Simulation summary

Within OFR2, Hf4Ta2Nb2Si3Ge (No. 5) (remark: doubtful: it includes the strain energy of another functional's geometry) is found to have an alloy formation enthalpy from the Immm parent compounds Hf2TaNbGe2 and Hf2TaNbSi2 of -0.398 meV/atom.